r2SCAN meta-GGA run on SiCO4 (space group P2) (remark: doubtful: it includes the strain energy of another functional's geometry) finished: formation energy per atom = -1.95 eV per atom
PET-OMAD-S (machine-learned potential) run on GeSi5C5Sn (space group R3) finished: bulk modulus = 167 GPa
vdW-DF-cx run on SnTe2 (space group P-3m1), on the lattice of PtTe2 (remark: without LO-TO splitting) finished: highest phonon wavenumber at q = 0 (without LO–TO splitting) = 197 cm⁻¹
MACE-MPA-0 (machine-learned potential) run on trigonal In₃Te₂S (space group P-3m1), (0001) in-plane biaxial strain of -0.75% finished: E(ε) − E(0) = 0.575 meV atom⁻¹, average in-plane normal stress (+ tensile, − compressive) = -0.431 GPa
MACE-MPA-0 (machine-learned potential) run on tetragonal PbCaZr₂O₆ (space group P4/mmm) finished: average volume per atom = 14.6 Å³ per atom
DFT-LDA run on orthorhombic Zn₃CTe (space group Pmmm), pressure: 8 GPa finished: longest Te bond length in the first coordination shell = 2.628 angstrom, volume strain εV = -7.141 %
DFT (PBE) run on hexagonal zirconium nitride (space group P6₃/mmc) (remark: doubtful) finished: electronic DOS in a window of about ±0.2 eV centered on the Fermi energy = 0.298 states/eV per atom, average Fermi velocity = 5.856 10⁵ m/s
MACE-MPA-0 (machine-learned potential) run on Ca6SnSiN2 (space group Fm-3m) finished: modulus of rigidity (Hill average) = 31.45 GPa, E_VRH = 76.70 GPa, elastic modulus C11 = 77.75 GPa, elastic modulus C12 = 29.48 GPa, elastic modulus C44 = 37.54 GPa, Voigt-Reuss-Hill Poisson ratio ν_VRH = 0.220
DFT (PBEsol) run on orthorhombic SrPbHf₂O₆ (space group Pmm2) (remark: doubtful: it includes the strain energy of another functional's geometry) finished: formation energy per atom = -2.96 eV per atom
DFT (PBE) run on rhombohedral Al₄C₂Ge (space group R3m), pressure: 6 GPa (remark: doubtful: the k-mesh, or the interpolation on it, may be too coarse) finished: cell parameter a = 3.177 angstrom, unit-cell edge length c = 33.20 angstrom, minimum first-shell distance around Al = 1.864 angstrom, longest Al bond length in the first coordination shell = 2.341 angstrom
PW91 run on PbSn (space group R-3m), +3% biaxial strain in the (10-10) plane, other dimensions held finished: electronic DOS in a window of about ±0.2 eV centered on the Fermi energy = 0.575 states/eV per atom, average Fermi velocity = 11.91 10⁵ m/s
HSE06@PBE run on monoclinic PbZn₃Se₂Te₂ (space group Cm), (010) in-plane biaxial strain of -1.2% finished: calculated minimum vertical band gap = 2.004 eV
vdW-DF run on NaScO2 (space group I41/amd) finished: formation energy per atom = -3.04 eV per atom
r²SCAN+D3(BJ) run on tetragonal LiMgCl₂ (space group P4/mmm), pressure: 10 GPa finished: elastic modulus C44 = -6.45 GPa
DFT (PBE) run on Zn6SeS2Te3 (space group P31m), +1.6% biaxial strain in the (0001) plane finished: calculated minimum vertical band gap = 0.431 eV
DFT (PBEsol) run on tetragonal CoAl₃ (space group P4/mmm) finished: electronic DOS in a window of about ±0.2 eV centered on the Fermi energy = 0.446 states/eV per atom